1. amorphous HfO<sub>2</sub> with 6.7 OH per 100 Å² of surface, reaction [C6H5S]* + Hf(NMe2)4 → NMe2* + [C6H5S]Hf(NMe2)3 (Hf(NMe2)4 = tetrakis(dimethylamido)hafnium) at a full inhibitor layer of benzenethiol (bound by PhSH + OH* → C6H5S* + H2O; 4.2 per nm²), supercell area of 1.19 nm²: r2SCAN+rVV10 (remark: not checked against measurements; from a constrained structure, not a true saddle; one patch of a glass that a learned potential made) ΔE‡ relative to the separated reactants 1.49 eV, barrier height measured from the adsorbed state 2.24 eV
2. bare (111) face of platinum, reaction Hf(NMe2)4 → C8H23HfN4* + H* (by C-H scission; Hf(NMe2)4 = tetrakis(dimethylamido)hafnium) at a full inhibitor layer of aniline (bound by aniline → aniline*; 1.8 per nm²), supercell area of 1.67 nm²: rev-vdW-DF2//r2SCAN+rVV10 (remark: not checked against measurements) ΔE‡ relative to the separated reactants -0.02 eV, barrier height measured from the adsorbed state 0.98 eV, change in transition-state energy due to the inhibitor (inhibited − uninhibited, most favorable site on each) 2.74 eV, reaction energy before product desorption, relative to the separated reactants -0.60 eV
3. bare (110) face of molybdenum, reaction MoOCl4 → MoOCl3* + Cl* at a full inhibitor layer of aniline (bound by aniline → C6H6N* + ½ H2; 2.6 per nm²), supercell area of 1.54 nm²: rev-vdW-DF2//r2SCAN+rVV10 (remark: not checked against measurements; the inhibitors move aside, over an unknown barrier; the top may be a constrained point on the way into the layer) ΔE‡ relative to the separated reactants -0.06 eV
4. bare W(110), reaction MoCl5 → MoCl4* + Cl* at a full inhibitor layer of pyridine (bound by pyridine → C5H4N* + ½ H2; 4.7 per nm²), 1.48 nm² cell: r2SCAN+rVV10 (remark: not checked against measurements; the inhibitors move aside, over an unknown barrier; the top may be a constrained point on the way into the layer) ΔE‡ relative to the separated reactants -1.41 eV, change in transition-state energy due to the inhibitor (inhibited − uninhibited, most favorable site on each) 5.35 eV
5. bare (0001) face of ruthenium, reaction CoCp(CO)2 → Co(C5H5)(CO)* + CO* (CoCp(CO)2 = dicarbonyl(cyclopentadienyl)cobalt) at a full inhibitor layer of butanethiol (bound by BuSH → C4H9S* + ½ H2; 5.7 per nm²), less one molecule per cell,, supercell area of 1.57 nm²: optB88-vdW//r2SCAN+rVV10 (remark: not checked against measurements; its electronic state is in doubt; the inhibitors move aside, over an unknown barrier; the top may be a constrained point on the way into the layer) ΔE‡ relative to the separated reactants 0.56 eV
6. clean (100)-oriented TiN surface, reaction Ru(EtCp)(dmpd) → Ru(EtCp)* + dmpd* (Ru(EtCp)(dmpd) = (2,4-dimethylpentadienyl)(ethylcyclopentadienyl)ruthenium) at a full inhibitor layer of butanal (bound by butanal → C4H7O* + ½ H2; 5.6 per nm²), supercell area of 1.78 nm²: r2SCAN+rVV10 (remark: not checked against measurements; a surface atom is drawn up, over an unknown barrier; from a constrained structure, not a true saddle; the inhibitors move aside, over an unknown barrier) ΔE‡ relative to the separated reactants 7.09 eV, barrier height measured from the adsorbed state 7.66 eV, change in transition-state energy due to the inhibitor (inhibited − uninhibited, most favorable site on each) 7.00 eV
7. bare (0001) face of cobalt, reaction Ru(EtCp)(NC4H4) → C11H12NRu* + H* (by C-H scission; Ru(EtCp)(NC4H4) = (ethylcyclopentadienyl)(pyrrolyl)ruthenium), supercell area of 0.84 nm²: rev-vdW-DF2//r2SCAN+rVV10 (remark: r2SCAN+rVV10 missed its lab check on barriers; a higher saddle may lie on the way; crowded by its periodic images) ΔE‡ relative to the separated reactants -1.46 eV
8. amorphous Al<sub>2</sub>O<sub>3</sub> with 7.2 OH per 100 Å² of surface, reaction O-H* + MoCl5 → O-MoCl4* + HCl at a full inhibitor layer of methanesulfonic acid (bound by MeSO3H + OH* → CH3SO3* + H2O; 3.6 per nm²), less one molecule per cell,, supercell area of 1.11 nm²: HSE06-D3(BJ)//r2SCAN+rVV10 (remark: not checked against measurements; one patch of a glass that a learned potential made; the slab has a lower form) ΔE‡ relative to the separated reactants -0.33 eV, barrier height measured from the adsorbed state 0.81 eV, change in transition-state energy due to the inhibitor (inhibited − uninhibited, most favorable site on each) 1.12 eV, energy of the separated products relative to the separated reactants -0.83 eV
9. amorphous SiO2 with one OH group to six Si (modelled as Si36O75H6), reaction Si-O + HF → Si-F + H-O of one molecule with one Si-O bond, lowest found in a search over such bonds: r2SCAN on r2SCAN+rVV10 geometries (remark: barely checked against measurements; the glass is a bond-switching model; probably about 0.2 eV too low, to judge by coupled cluster on molecules; the attacked bond doesn't fully break) transition-state energy relative to the gas-phase molecule and pristine glass 0.58 eV
10. a-Si<sub>3</sub>N<sub>4</sub> with 4.3 NH<sub>2</sub>/nm² and 4.3 NH/nm², reaction [CH3O3S]* + MoCl5 → Cl* + [CH3O3S]MoCl4 at a full inhibitor layer of methanesulfonic acid (bound by MeSO3H + NH2* → CH3SO3* + NH3; 3.4 per nm²), less one molecule per cell,, supercell area of 1.16 nm²: HSE06-D3(BJ)//r2SCAN+rVV10 (remark: not checked against measurements; from a constrained structure, not a true saddle; its edge-sharing tetrahedra may be unusually reactive; one patch of a glass that a learned potential made; the slab has a lower form) ΔE‡ relative to the separated reactants 1.87 eV, barrier height measured from the adsorbed state 3.06 eV
11. borophosphosilicate glass with a 3:2:14 molar ratio of boron to phosphorus to silicon (model composition Si<sub>28</sub>B<sub>6</sub>P<sub>4</sub>O<sub>75</sub>), reaction Si-O + NH3 → Si-NH2 + H-O of one molecule with one Si-O bond, arithmetic mean across 3 typical bonds: PBE0-D3(BJ) on r2SCAN+rVV10 geometries (remark: barely checked against measurements; the glass is a bond-switching model; probably about 0.2 eV too low, to judge by coupled cluster on molecules; at some sites a higher saddle may lie on the way) transition-state energy relative to the gas-phase molecule and pristine glass 1.76 eV
12. a-Si<sub>4</sub>O<sub>5</sub>N<sub>2</sub>, reaction Si-O + HF → Si-F + H-O of one molecule with one Si-O bond, arithmetic mean across 3 typical bonds: rev-vdW-DF2 on r2SCAN+rVV10 geometries (remark: barely checked against measurements; a learned potential made the glass; probably about 0.2 eV too low, to judge by coupled cluster on molecules; at some sites the attacked bond doesn't fully break; at some sites a higher saddle may lie on the way) transition-state energy relative to the gas-phase molecule and pristine glass 1.03 eV, E<sub>TS</sub> − E(lowest state of the molecule beside the bond) 1.39 eV